Computed values

Sn2GaGd (221) (P4/mmm) by r2SCAN -> surface energy σ 0.7 J/m²
A-type Y2O3 (0001) (P-3m1) by r2SCAN -> surface energy σ 0.9 J/m²; vs measured: Y2O3 (cubic, Ia-3): mean surface energy = 1.66 J/m² (surface enthalpy)
CuSr2O2Se (001) (P4/mmm) by r2SCAN -> surface energy σ 0.7 J/m²
famatinite Cu3SbS4 (I-42m), (111) surface by r2SCAN -> surface energy σ 0.3 J/m²
Ti3ZnO (Cmcm), (001) surface by r2SCAN -> surface energy σ 2.0 J/m²
double perovskite In2MnNiO6 (010) by r2SCAN+U -> surface energy σ 1.6 J/m²
MoLiRbO4 (101) (Cc) by r2SCAN -> surface energy σ 0.4 J/m²
Rb2AsCl5 (21-1) (P21/c) by r2SCAN+rVV10 -> surface energy σ 0.2 J/m²
Mn4Tb3CaO12 (121) (Pm) by r2SCAN -> surface energy σ 1.3 J/m²
ThAlSi2 (P-3m1), (10-13) surface by r2SCAN -> surface energy σ 0.9 J/m²
CuBSeS (20-1) (Cc) by r2SCAN -> surface energy σ 0.3 J/m²
TiLi5As3 (11-2) (C2/c) by r2SCAN -> surface energy σ 0.6 J/m²
GaNaTe2 (211) (I4/mcm) by r2SCAN+rVV10 -> surface energy σ 0.4 J/m²
A-site-ordered perovskite V4Mn3CaO12 (111) by r2SCAN -> surface energy σ 1.5 J/m²
Co3FeZr2 (10-14) (R-3m) by r2SCAN -> surface energy σ 2.4 J/m²
ordered ZnGeAs0.5P1.5 (11-1) (C2) by r2SCAN -> surface energy σ 0.8 J/m²